Computed values

## rhombohedral In$_{5}$N$_{3}$P$_{2}$ (space group No. 160), (11-20) surface, 3.7 Å film
PET-OMat-S (machine-learned potential) results
surface energy σ: 0.5 J m⁻²

## UBiTe (space group P4/nmm), (001) surface, 8.9 Å film
DFT (PBEsol) results
surface energy σ: 0.5 J m⁻²

## trigonal YCu$_{2}$As$_{2}$ (space group No. 164), (11-20) surface, 8.1 Å film
N12 results
remark: doubtful: it includes the strain energy of another functional's geometry
surface energy σ: 0.9 J m⁻²

## hexagonal Zr$_{3}$Pt$_{2}$AuAl$_{3}$ (space group No. 189), (10-10) surface, 11.8 Å film
r²SCAN+SOC results
surface energy σ: 2.1 J m⁻²